{"compound": "PbCO2Cl", "space_group": "C2/m", "system": "tellurium on the chlorine site, 1 of 8 replaced", "method": "DD-RSH-CAM", "remark": "doubtful", "computed widest band gap in the vicinity of the Fermi level [eV]": 2.116}
{"compound": "PtSnS (100) surface", "space_group": "Pca2_1", "system": "12.2 Å thick layer", "method": "GGA-PBEsol", "surface energy σ [J/m²]": 1.2}
{"compound": "Zr5Te6", "space_group": "P-3m1", "system": "ruthenium on the zirconium site (site 1 of 4), 1 of 15 replaced", "method": "PBEsol+DMFT", "largest local d moment surviving at long times in the paramagnet [μB]": 0.163, "instantaneous d-shell moment (maximum over sites) [μB]": 1.520}
{"compound": "Sn7C", "space_group": "P-43m", "method": "HSE", "remark": "doubtful: it includes the strain energy of another functional's geometry", "mixing enthalpy (reference states: Sn and C, both in space group Fd-3m) [meV atom⁻¹]": 448.4}
{"compound": "Ta2WGe6", "space_group": "C222", "system": "gallium on the germanium site (next to 5 Ge, 2 Ta and 3 W), 1 of 24 replaced", "method": "r2SCAN+rVV10", "substitution energy [eV]": -0.5}
{"compound": "In2Al4As3Sb3", "space_group": "P3m1", "system": "neutral indium-site vacancy (next to 4 As), calculated in a cell of 48 atoms", "method": "r2SCAN50", "remark": "doubtful: the moment doesn't fit the electron count, so bands are partly filled on this k-mesh", "computed widest band gap in the vicinity of the Fermi level [eV]": 0.340, "computed energy gap between occupied and unoccupied states [eV]": 0.000, "net spin magnetization integrated over the cell [μB]": 2.5, "maximum atom-resolved spin moment [μB]": 0.386}
{"compound": "Y2Ru3Ge5", "space_group": "C2/c", "system": "indium on the germanium site (4-fold site), 1 of 20 replaced", "method": "HSE", "computed energy gap between occupied and unoccupied states [eV]": 0.000}
{"compound": "CrPtNi3 (100) surface", "space_group": "C2/m", "system": "19.0 Å thick layer", "method": "HISS", "computed bandgap [eV]": 0.0}
{"compound": "BaFeRhP2", "space_group": "I-4m2", "method": "r²SCAN", "C33 [GPa]": 131.6, "C44 [GPa]": 42.78, "νH": 0.253, "isotropic aggregate VP [km s⁻¹]": 5.288, "vt (polycrystal) [km s⁻¹]": 3.042, "θD^el [K]": 377.6}
{"compound": "VPd2NiGe2", "space_group": "P2_1/m", "method": "r2SCAN+rVV10", "density of states within about 0.4 eV of the Fermi energy [states/eV per atom]": 0.589}
{"compound": "TiTa2Ge2", "space_group": "P4/mbm", "method": "PBEsol+DMFT", "computed bandgap [eV]": 0.0}
{"compound": "Zn3Al (110) surface", "space_group": "P4/mmm", "system": "7.8 Å thick layer", "method": "GGA-PBEsol", "remark": "doubtful", "workfunction [eV]": 4.5}
{"compound": "K2PtTe2", "space_group": "Immm", "method": "PBE0", "computed bandgap [eV]": 2.2}
{"compound": "CrB-type NbB", "space_group": "Cmcm", "system": "(100) surface, 9.8 Å film", "method": "HSE", "remark": "doubtful: it includes the strain energy of another functional's geometry", "surface energy σ [J/m²]": 4.2}
{"compound": "InAlSe2", "space_group": "I4/mcm", "method": "SG4", "heat of formation [eV atom⁻¹]": -0.6}
{"compound": "MgPSe3", "space_group": "R-3", "system": "2D sheet, 3-layer slab", "method": "HSE06+D3", "EA [eV]": 3.5}